formula  system  theory  remark  result
amorphous Ga-Zn-O with Ga:Zn = 1:1  O atom (bonded to 1 Ga and 3 Zn; 3.43 Å from the defect) at an O vacancy (charge 0; the missing O was bonded to 1 Ga and 2 Zn; nearest metals Ga at 1.5 Å, Zn at 1.6 Å, Zn at 1.7 Å, Zn at 3.5 Å and Zn at 3.6 Å)  HSE06 on r²SCAN geometries  such values missed their lab check; a learned potential made the glass  oxygen-17 quadrupolar coupling C_Q -4.88 MHz
non-crystalline In–Ga–Zn oxide with [In]:[Ga]:[Zn] = 1:3:2  O atom (bonded to 2 Ga and 1 Zn; 3.35 Å from the defect) at an O vacancy holding one H (charge +1; as H on metal; the missing O was bonded to 2 In and 1 Ga; nearest metals In at 1.9 Å, In at 2.1 Å, Ga at 2.8 Å, Zn at 3.3 Å and Ga at 3.4 Å)  HSE06 on r²SCAN geometries  such values missed their lab check; a learned potential made the glass  oxygen-17 quadrupolar coupling C_Q 5.37 MHz
Ga2O3 with an amorphous structure  O atom (bonded to 3 Ga; 2.07 Å from the defect) at an O vacancy (charge 0; the missing O was bonded to 3 Ga; nearest metals Ga at 2.1 Å, Ga at 2.1 Å, Ga at 2.3 Å, Ga at 3.0 Å and Ga at 3.2 Å)  HSE06 on r²SCAN geometries  such values missed their lab check; a learned potential made the glass  oxygen-17 quadrupolar coupling C_Q 4.88 MHz
amorphous InGaZnO4 (cooled at 270 K/ps)  O atom (bonded to 2 In and 2 Zn; 3.50 Å from the defect) at an O vacancy with one H 4.6 Å away (charge +1; as H on metal; the missing O was bonded to 1 In and 3 Zn; the metals nearest to the vacant site are Zn at 1.9 Å, Zn at 2.3 Å, In at 2.6 Å, Zn at 2.9 Å and Ga at 3.2 Å)  LAK on r²SCAN geometries  such values missed their lab check; a learned potential made the glass; includes a lasting rearrangement of the glass  oxygen-17 quadrupolar coupling C_Q 4.51 MHz
amorphous In-Ga-O with In:Ga = 1:1  O atom (bonded to 2 In and 2 Ga at 1.87 to 2.56 Å), quenched sample no. 5, free of defects  r²SCAN with semicore states  such values missed their lab check; a learned potential made the glass; the sign means little, as η is near 1  oxygen-17 quadrupolar coupling C_Q -2.95 MHz
amorphous In-Ga-Zn oxide (In:Ga:Zn = 3:2:1)  O atom (bonded to 3 In and 1 Zn; 3.71 Å from the defect) at an O vacancy (charge +2; the missing O was bonded to 2 In, 1 Ga and 1 Zn; nearest metals In at 2.3 Å, In at 2.3 Å, Ga at 2.3 Å, Zn at 2.4 Å and Ga at 3.6 Å)  HSE06 on r²SCAN geometries  such values missed their lab check; a learned potential made the glass; includes a lasting rearrangement of the glass  oxygen-17 quadrupolar coupling C_Q 4.29 MHz
amorphous In-Ga-Zn oxide (In:Ga:Zn = 1:4:1)  O atom (bonded to 2 In and 1 Ga; to 1 In and 2 Ga without the defect; 1.65 Å from the defect) at an O vacancy holding one H (charge +1; as H on metal; the missing O was bonded to 1 In and 2 Ga; nearest metals Ga at 2.0 Å, In at 2.1 Å, Ga at 2.2 Å, Ga at 3.1 Å and In at 3.6 Å)  r²SCAN  such values missed their lab check; a learned potential made the glass  oxygen-17 quadrupolar coupling C_Q 5.34 MHz; η (EFG) 0.10
amorphous Ga-Zn oxide (Ga:Zn = 5:1)  O atom (bonded to 3 Ga; 2.89 Å from the defect) at an O vacancy holding one H (charge -1; as H on metal; the missing O was bonded to 3 Ga and 1 Zn; nearest metals Ga at 1.6 Å, Ga at 1.7 Å, Ga at 2.3 Å, Zn at 2.6 Å and Ga at 3.4 Å)  HSE06 on r²SCAN geometries  such values missed their lab check; a learned potential made the glass; metals trap two of the electrons  oxygen-17 quadrupolar coupling C_Q 4.10 MHz
non-crystalline In–Ga–Zn oxide with [In]:[Ga]:[Zn] = 3:1:1  O atom (bonded to 1 In and 3 Ga; 2.57 Å from the defect) at an O vacancy holding two H (charge +2; as one H on metal and a hydroxyl; the missing O was bonded to 1 In and 2 Ga; nearest metals Ga at 1.9 Å, Ga at 2.2 Å, In at 2.8 Å, In at 3.4 Å and In at 3.5 Å)  LAK on r²SCAN geometries  such values missed their lab check; a learned potential made the glass  oxygen-17 quadrupolar coupling C_Q 2.10 MHz
non-crystalline In–Ga–Zn oxide with [In]:[Ga]:[Zn] = 1:2:1  O atom (bonded to 2 In and 1 Ga; 3.83 Å from the defect) at an O vacancy holding one H (charge +1; as H on metal; the missing O was bonded to 1 In and 2 Ga; nearest metals Ga at 1.9 Å, In at 2.1 Å, Ga at 2.4 Å, Zn at 2.8 Å and In at 3.6 Å)  LAK on r²SCAN geometries  such values missed their lab check; a learned potential made the glass  oxygen-17 quadrupolar coupling C_Q 4.68 MHz
amorphous Ga-Zn-O with Ga:Zn = 2:1  O atom (bonded to 3 Ga; 2.80 Å from the defect) at interstitial H (charge -1; as a hydroxyl; nearest metals Ga at 2.2 Å, Ga at 2.2 Å, Zn at 2.4 Å, Ga at 2.9 Å and Ga at 3.1 Å)  r²SCAN  such values missed their lab check; a learned potential made the glass; metals trap two of the electrons  oxygen-17 quadrupolar coupling C_Q 4.60 MHz; η (EFG) 0.21
amorphous Ga-Zn-O with Ga:Zn = 1:2  O atom (bonded to 1 Ga and 2 Zn; 2.02 Å from the defect) at interstitial H (charge -1; as a hydroxyl; nearest metals Zn at 2.4 Å, Zn at 2.5 Å, Ga at 2.6 Å, Zn at 2.7 Å and Ga at 3.2 Å)  r²SCAN  such values missed their lab check; a learned potential made the glass; the structure isn't a minimum in HSE06; metals trap two of the electrons, and in HSE06 such forms are almost never as stable as charge +1; includes a lasting rearrangement of the glass  oxygen-17 quadrupolar coupling C_Q -4.18 MHz; η (EFG) 0.62
non-crystalline In–Ga–Zn oxide with [In]:[Ga]:[Zn] = 2:3:1  O atom (bonded to 1 In and 2 Ga; 3.79 Å from the defect) at interstitial H (charge -1; as a hydroxyl; nearest metals Ga at 2.5 Å, In at 2.7 Å, In at 2.8 Å, In at 3.0 Å and Ga at 3.0 Å)  HSE06 on r²SCAN geometries  such values missed their lab check; a learned potential made the glass; it may ionize in a larger cell; metals trap two of the electrons, and in HSE06 such forms are almost never as stable as charge +1  oxygen-17 quadrupolar coupling C_Q 3.79 MHz
amorphous In-Zn-O with In:Zn = 1:1  O atom (bonded to 2 In and 1 Zn at 1.85 to 2.08 Å), quenched sample no. 5, free of defects  LAK on r²SCAN geometries  such values missed their lab check; a learned potential made the glass  oxygen-17 quadrupolar coupling C_Q 3.02 MHz
amorphous In-Zn-O with In:Zn = 1:3  O atom (bonded to 1 In and 3 Zn; 3.17 Å from the defect) at interstitial H (charge -1; as a hydroxyl; nearest metals Zn at 2.3 Å, Zn at 2.4 Å, Zn at 2.5 Å, Zn at 2.5 Å and Zn at 2.5 Å)  LAK on r²SCAN geometries  such values missed their lab check; a learned potential made the glass; it may ionize in a larger cell; metals trap two of the electrons, and in HSE06 such forms are almost never as stable as charge +1  oxygen-17 quadrupolar coupling C_Q 3.12 MHz
amorphous In-Ga-Zn oxide (In:Ga:Zn = 2:1:3)  O atom (bonded to 2 In and 1 Ga; 3.24 Å from the defect) at an O vacancy with one H 3.6 Å away (charge -1; as H on metal; the missing O was bonded to 1 In, 2 Ga and 1 Zn; the metals nearest to the vacant site are Ga at 1.3 Å, In at 1.7 Å, Zn at 2.7 Å, Ga at 3.1 Å and Zn at 3.3 Å)  HSE06 on r²SCAN geometries  such values missed their lab check; a learned potential made the glass; metals trap two of the electrons, and in HSE06 such forms are almost never as stable as charge +1  oxygen-17 quadrupolar coupling C_Q 4.72 MHz
amorphous In-Zn-O with In:Zn = 2:1  O atom (bonded to 3 In; to 4 In without the defect; 2.65 Å from the defect) at an O vacancy (charge +2; the missing O was bonded to 3 In; nearest metals In at 2.0 Å, In at 2.3 Å, Zn at 3.3 Å, In at 3.3 Å and In at 3.6 Å)  HSE06 on r²SCAN geometries  such values missed their lab check; a learned potential made the glass; the structure isn't a minimum in HSE06; includes a lasting rearrangement of the glass  oxygen-17 quadrupolar coupling C_Q 5.19 MHz
amorphous In-Ga-O with In:Ga = 2:1  O atom (of a hydroxyl; neighbours In at 2.18 Å (which has 6 O), Ga at 2.24 Å (6 O), In at 2.25 Å (6 O); H at 0.979 Å; 0.98 Å from the defect) at interstitial H (charge +1; as a hydroxyl; nearest metals Ga at 2.6 Å, In at 2.7 Å, In at 2.8 Å, In at 2.8 Å and Ga at 3.1 Å)  r²SCAN  such values missed their lab check; a learned potential made the glass  oxygen-17 quadrupolar coupling C_Q -5.86 MHz; η (EFG) 0.66
non-crystalline In–Ga–Zn oxide with [In]:[Ga]:[Zn] = 10:1:1  O atom (bonded to 4 In at 2.06 to 2.38 Å), quenched sample no. 6, free of defects  r²SCAN with semicore states  such values missed their lab check; a learned potential made the glass  oxygen-17 quadrupolar coupling C_Q 3.19 MHz
amorphous In-Ga-O with In:Ga = 3:1  O atom (bonded to 2 In and 1 Ga; 2.25 Å from the defect) at an O vacancy holding one H (charge -1; as H on metal; the missing O was bonded to 3 In and 1 Ga; nearest metals In at 1.9 Å, In at 2.0 Å, Ga at 2.1 Å, In at 2.7 Å and Ga at 3.7 Å)  HSE06 on r²SCAN geometries  such values missed their lab check; a learned potential made the glass; it may ionize in a larger cell; metals trap two of the electrons, and in HSE06 such forms are almost never as stable as charge +1  oxygen-17 quadrupolar coupling C_Q 6.40 MHz
amorphous In-Zn-O with In:Zn = 1:2  O atom (bonded to 2 In and 2 Zn; 2.88 Å from the defect) at an O vacancy (charge 0; the missing O was bonded to 2 In and 2 Zn; nearest metals In at 1.7 Å, Zn at 2.1 Å, Zn at 2.4 Å, In at 2.6 Å and Zn at 3.2 Å)  r²SCAN  such values missed their lab check; a learned potential made the glass; it may ionize in a larger cell  oxygen-17 quadrupolar coupling C_Q 0.66 MHz; η (EFG) 0.77
amorphous In-Ga-Zn oxide (In:Ga:Zn = 5:1:3)  O atom (bonded to 4 In; 2.83 Å from the defect) at interstitial H (charge -1; as a hydroxyl; nearest metals In at 2.5 Å, In at 2.5 Å, Zn at 2.5 Å, In at 2.6 Å and In at 2.7 Å)  HSE06 on r²SCAN geometries  such values missed their lab check; a learned potential made the glass; it may ionize in a larger cell; metals trap two of the electrons, and in HSE06 such forms are almost never as stable as charge +1; includes a lasting rearrangement of the glass; the sign means little, as η is near 1  oxygen-17 quadrupolar coupling C_Q 1.22 MHz
amorphous In-Zn-O with In:Zn = 5:1  O atom (bonded to 4 In; 3.94 Å from the defect) at interstitial H (charge +1; as a hydroxyl; nearest metals Zn at 2.3 Å, In at 2.4 Å, In at 2.4 Å, In at 2.6 Å and In at 3.7 Å)  HSE06 on r²SCAN geometries  such values missed their lab check; a learned potential made the glass  oxygen-17 quadrupolar coupling C_Q 2.21 MHz
amorphous In-Ga-O with In:Ga = 1:2  O atom (bonded to 2 In and 1 Ga; 3.73 Å from the defect) at interstitial H (charge +1; as a hydroxyl; nearest metals Ga at 2.5 Å, In at 2.6 Å, Ga at 2.7 Å, Ga at 2.8 Å and In at 3.2 Å)  HSE06 on r²SCAN geometries  such values missed their lab check; a learned potential made the glass  oxygen-17 quadrupolar coupling C_Q 5.48 MHz